Formula, Space group, Case, Theory, Remark, Result, experiment
beta-CoAl, -, "Mn_Al defect, 12.5% Mn", DFT (PBEsol), -, density of states N(E) averaged over approximately E_F ± 0.4 eV 0.520 states/eV per atom; spin polarization near the Fermi level 37.95 %; cell spin magnetic moment 4.886 μ_B; largest local magnetic moment (spin contribution) 2.946 μ_B, -
Rh15Ir2Pt19, Cm, close pair, r2SCAN meta-GGA, -, density of states N(E) averaged over approximately E_F ± 0.4 eV 1.477 states/eV per atom; pair interaction energy E_int (negative values indicate attraction) -0.087 eV, -
Pt9ZnSn2, P4/mmm, "Sb_Sn defect, 1 in 8", DFT (PBEsol), -, density of states N(E) averaged over approximately E_F ± 0.4 eV 0.501 states/eV per atom, -
LaPtCu4, F-43m, "Zn substituting for Pt, 1 in 4", DFT (PBEsol), -, density of states N(E) averaged over approximately E_F ± 0.4 eV 0.454 states/eV per atom, -
LaCoIn5, P4/mmm, "Zr_La defect, 1 in 4", AM05, -, density of states N(E) averaged over approximately E_F ± 0.4 eV 0.480 states/eV per atom, -
WMo2SnS8, P3m1, "neutral Mo vacancy (site 2 of 2), 36-atom cell", OFR2, -, density of states N(E) averaged over approximately E_F ± 0.4 eV 0.140 states/eV per atom, -
Zn4Ag3, I4/mmm, -, DFT-LDA, -, density of states N(E) averaged over approximately E_F ± 0.4 eV 0.232 states/eV per atom, -
Ag7Al, Fm-3m, "neutral V_Al defect, 32-atom cell", r²SCAN+rVV10, -, density of states N(E) averaged over approximately E_F ± 0.4 eV 0.255 states/eV per atom, -
Ca3Y, P4/nmm, "neutral V_Ca defect (site 2 of 3), 32-atom cell", r²SCAN+SOC, -, density of states N(E) averaged over approximately E_F ± 0.4 eV 1.208 states/eV per atom, -
Ca2FeIr4Ge3, P-4m2, -, optPBE-vdW, not the ground state, density of states N(E) averaged over approximately E_F ± 0.4 eV 0.559 states/eV per atom; spin polarization near the Fermi level -22.08 %; largest local magnetic moment (spin contribution) 2.479 μ_B, -
Hf3TiC4, Pmmm, "neutral Ti-on-Hf antisite (site 2 of 2), 32-atom cell", LAK, -, density of states N(E) averaged over approximately E_F ± 0.4 eV 0.120 states/eV per atom, -
Hf3Ti2In3, P63/mcm, -, DFT (PBEsol), -, density of states N(E) averaged over approximately E_F ± 0.4 eV 1.053 states/eV per atom, -
LaCu3O4, Pm-3n, "Ag_Cu defect, 1 in 12", r²SCAN+rVV10, -, density of states N(E) averaged over approximately E_F ± 0.4 eV 0.374 states/eV per atom, -
Sn6Ge14As, Cm, middle pair, DFT (PBEsol), -, density of states N(E) averaged over approximately E_F ± 0.4 eV 0.223 states/eV per atom, -
Cr5BSi3, P63/mcm, "Ge_Si defect, 1 in 12", DFT (PBEsol), -, density of states N(E) averaged over approximately E_F ± 0.4 eV 0.980 states/eV per atom; spin polarization near the Fermi level -1.97 %; cell spin magnetic moment 8.191 μ_B; largest local magnetic moment (spin contribution) 0.516 μ_B, -
Sc4PdZnAl2, R-3m, "neutral Zn-on-Sc antisite (next to 4 Al, 3 Pd and 1 Zn), 32-atom cell", DFT (PBEsol), -, density of states N(E) averaged over approximately E_F ± 0.4 eV 0.654 states/eV per atom, -
Ta4Pd, P-1, -, HSE06 hybrid DFT, -, density of states N(E) averaged over approximately E_F ± 0.4 eV 0.671 states/eV per atom, -
Nb5SnGe2, Fmmm, -, HSE06 hybrid DFT, -, density of states N(E) averaged over approximately E_F ± 0.4 eV 0.348 states/eV per atom, -
B2 CoGa, -, -, MS1, -, density of states N(E) averaged over approximately E_F ± 0.4 eV 0.586 states/eV per atom, -
IrCoZn6, Pmm2, "neutral V_Zn defect (site 1 of 4), 32-atom cell", r²SCAN+rVV10, -, density of states N(E) averaged over approximately E_F ± 0.4 eV 0.412 states/eV per atom, -
Ba2CuTeO6, I4/mmm, "neutral O_i defect, 30-atom cell", r2SCAN meta-GGA, -, density of states N(E) averaged over approximately E_F ± 0.4 eV 0.132 states/eV per atom; spin polarization near the Fermi level -43.35 %; cell spin magnetic moment 2.996 μ_B; largest local magnetic moment (spin contribution) 0.683 μ_B, -
Sb2AsS2, C2/m, "Al_S defect (3-fold site), 8.33% Al", r²SCAN+D3(BJ), -, density of states N(E) averaged over approximately E_F ± 0.4 eV 0.166 states/eV per atom, -
TaNi3, Pm-3n, "neutral Ta vacancy, 32-atom cell", r2SCAN meta-GGA, -, density of states N(E) averaged over approximately E_F ± 0.4 eV 0.902 states/eV per atom, -
Mo2C, I4/mcm, -, MN15-L, -, density of states N(E) averaged over approximately E_F ± 0.4 eV 0.578 states/eV per atom, -
Mg3IrZn8, P3m1, "Ag_Mg defect (next to 4 Mg and 12 Zn), 1 in 9", vdW-DF, -, density of states N(E) averaged over approximately E_F ± 0.4 eV 0.236 states/eV per atom, -
Sc2PdAg, P4/mmm, -, r²SCAN+D3(BJ)-ATM, -, density of states N(E) averaged over approximately E_F ± 0.4 eV 0.732 states/eV per atom, -
ZrRh2Cu, Fm-3m, -, optB86b-vdW, -, density of states N(E) averaged over approximately E_F ± 0.4 eV 0.719 states/eV per atom, -
L12 FePd3, Pm-3m, -, r2SCAN meta-GGA, -, density of states N(E) averaged over approximately E_F ± 0.4 eV 0.764 states/eV per atom; spin polarization near the Fermi level -45.72 %; largest local magnetic moment (spin contribution) 3.510 μ_B, "ordered moment 3.1 μB (ordered, for Fe)"
WP2, Cmc21, "Au_W defect, 1 in 12", r²SCAN+rVV10, -, density of states N(E) averaged over approximately E_F ± 0.4 eV 0.210 states/eV per atom, -
Pd20Te7, R-3, -, HSEsol, -, density of states N(E) averaged over approximately E_F ± 0.4 eV 0.316 states/eV per atom, -
Cd4SnS4Se, Cm, "neutral V_Cd defect (site 4 of 4), 30-atom cell", HSE06 hybrid DFT, -, density of states N(E) averaged over approximately E_F ± 0.4 eV 0.128 states/eV per atom, -
MgRhSi2, Cmcm, -, r²SCAN+SOC, -, density of states N(E) averaged over approximately E_F ± 0.4 eV 0.252 states/eV per atom, -